Computed values

| crystal | space group | system | method | remark | result |
|---|---|---|---|---|---|
| Fe4Co5 | I4/mmm | - | r2SCAN+rVV10 | - | density of states within about 0.4 eV of the Fermi energy 0.563 states/eV per atom; spin polarization near the Fermi level -53.34 %; maximum local spin moment 2.986 μB |
| AlNb8 | Fmmm, orthorhombic | point defect Zr(Nb) (next to 2 Al and 12 Nb), 12.5% Zr substitution | DFT (r2SCAN) | - | density of states within about 0.4 eV of the Fermi energy 1.052 states/eV per atom |
| beta1-F6K2U | - | - | hybrid DFT (HSE06) | - | theoretical energy gap between occupied and unoccupied states 3.490 eV; maximum local spin moment 1.699 μB |
| Al10Cu2FeLa2Mo | C2, monoclinic | - | MGGAC | doubtful | magnetic moment per atom 0.12 μ_B/atom |
| InGa5N5As | Cm | Sn substituting for Ga (site 2 of 5), 1 in 15 | PET-OMat-S (machine-learned potential) | - | energy of substitution 1.47 eV |
| AgBr4Cs5 | I4/mmm, tetragonal | (110) slab, d_slab = 14.5 Å | DFT (PBEsol) | - | theoretical lowest direct band-gap energy E_dir 1.855 eV |
| Cd2Cs2Po2S | C2/m, monoclinic | (010) slab, d_slab = 4.7 Å | DFT (r2SCAN) | - | valence band maximum below the vacuum level 4.70 eV |
| Co2Hf5Zr | Cm, monoclinic | - | DFT (PBEsol) | - | cell volume per atom 18.6 A^3/atom |
| CaSSeY | R3m, rhombohedral | (11-20) slab, d_slab = 4.0 Å | r2SCAN+rVV10 | - | density of states within about 0.2 eV of the Fermi energy 0.841 states/eV per atom |
| Ti2Co3NiSi4 | C222 | - | DFT (r2SCAN) | - | length of lattice vector a 5.098 Å; b-axis lattice constant 9.686 Å; unit-cell parameter c 5.096 Å; mass density 5.854 g/cm³; average distance from each atom to its closest neighbor 2.316 Å; mean interatomic distance between silicon and its 5 nearest neighbouring atoms 2.225 Å |
| FeMoV2 | Fm-3m, cubic | - | optB86b-vdW | - | density of states within about 0.4 eV of the Fermi energy 0.823 states/eV per atom |
| As2Ga5InP4 | Cm, monoclinic | point defect Va(Ga)^× (site 3 of 5), 36-atom simulation cell | hybrid DFT (HSE06) | doubtful: the moment doesn't fit the electron count, so bands are partly filled on this k-mesh | theoretical width of the largest electronic gap close to EF 1.106 eV; theoretical energy gap between occupied and unoccupied states 0.000 eV; total spin magnetic moment of the cell 1.5 μB; maximum local spin moment 0.360 μB |
| Pb4Sn4Se2SbTe5 | R3m | middle pair | hybrid DFT (HSE06) | - | theoretical energy gap between occupied and unoccupied states 0.000 eV |
| AlCoMoTi | F-43m, cubic | - | hybrid DFT (HSE06) | doubtful | G_VRH 35.06 GPa; VRH Young's modulus 98.41 GPa; elastic stiffness coefficient c11 204.7 GPa; elastic stiffness coefficient c12 152.7 GPa; elastic stiffness coefficient c44 42.84 GPa; Hill-averaged Poisson ratio 0.404 |
| B8MnV5 | C2, monoclinic | - | PBEsol+DMFT | - | largest screened d-shell local moment in the paramagnetic phase 0.975 μB; highest instantaneous on-site magnetic moment of the d electrons 2.141 μB; ratio of the quasiparticle effective mass to the band mass 1.533 |
| IrLiSiTi | F-43m, cubic | - | DFT (r2SCAN) | - | length of lattice vector a 5.955 Å |
| Ga4La3PdPt3 | Imm2, orthorhombic | - | PET-MAD-S 1.6 (machine-learned potential) | - | compression modulus 86 GPa |
| Sn2S3Se | Cm | sheet, 1 layer | MACE-MPA-0+D3(BJ) (machine-learned potential) | - | cleavage energy 0.37 J m-2 |
| Au2HfPd | Pmmn, orthorhombic | (001) slab, d_slab = 15.0 Å | MS0 | doubtful: it includes the strain energy of another functional's geometry | surface formation energy 1.51 J m-2 |
| monazite LaO4P | - | point defect H(i)^×, relative to the pure elements, supercell of 24 atoms | hybrid DFT (HSE06) | doubtful: it includes the strain energy of another functional's geometry | E_f 3.62 eV |
| Ti2Ru6B | Fm-3m | - | DFT (r2SCAN) | - | mass density 9.773 g/cm³; average distance from each atom to its closest neighbor 2.221 Å; length of lattice vector a 7.854 Å; mean interatomic distance between titanium and its 12 nearest neighbouring atoms 2.779 Å |
| In2SeTe | Cm, monoclinic | atomically thin sheet, number of layers: 1 | r2SCAN+D4 | doubtful | E_vac − E_CBM 3.73 eV |
| Al3In5N8 | Pm, monoclinic | point defect Va(In)^× (site 2 of 4), relative to the pure elements, supercell of 32 atoms | DFT (LDA) | doubtful: it includes the strain energy of another functional's geometry | E_f 6.68 eV |
| Br3K2Tl | Immm, orthorhombic | (001) slab, d_slab = 13.9 Å | hybrid DFT (HSE06) | - | surface formation energy 0.21 J m-2 |